DFT results

CaK₂Se₂ (space group P3̄m1) by DFT-PBEsol => electron effective mass 0.25 mₑ
K₂MnCl₄Br₂ (space group I4/mmm) by DFT-PBEsol => electron effective mass 0.65 mₑ
HfZrPt₂AlBi (space group I4̄), under uniaxial strain of +1% in the [001] direction by DFT-PBEsol => electron effective mass 0.67 mₑ
ordered Ca₀.₈Sr₀.₂Te (space group R3̄m) by DFT-r2SCAN => electron effective mass 0.36 mₑ
Cs₂Ag₂ZrSe₄ (space group C2) by DFT-r2SCAN => electron effective mass 1.74 mₑ
Sr₂PI (space group R3̄m) by DFT-PBEsol => electron effective mass 0.42 mₑ
ordered Ba₀.₈Sr₀.₂O (space group I4/m) by rSCAN (remark: doubtful) => electron effective mass 0.51 mₑ
In2Al4As5Sb (space group P3m1), on the lattice of In2Al4P5Sb by DFT-r2SCAN => electron effective mass 0.34 mₑ
CdHgSSe (space group I-4m2) by DFT-r2SCAN (remark: doubtful: the gap is so narrow that the bands may be inverted) => electron effective mass 0.03 mₑ
Cs₄Ag₂PAs (space group Amm2), biaxially strained by +1.6% in the (100) plane, cell otherwise fixed by DFT-PBEsol (remark: doubtful) => electron effective mass 0.54 mₑ
Rb₂AgTlF₆ (space group C2/m), ε = +2% along [100], all other strain components zero by DFT-PBEsol => electron effective mass 0.51 mₑ
ordered Cs₀.₅Na₀.₅Br (space group P4/nmm) by mTASK => electron effective mass 0.43 mₑ
C₃H₂₀N₄O₁₀ (space group Fmm2) by r²SCAN+rVV10 => electron effective mass 0.63 mₑ
MgBeCd₂Te₄ (space group P3m1) by DFT-r2SCAN => electron effective mass 0.15 mₑ
Rb₂ScSbSe₄ (space group P2/m) by vdW-DF-cx => electron effective mass 0.35 mₑ
AgRhGeS₄ (space group Imma) by DFT-HSE06 => electron effective mass 0.47 mₑ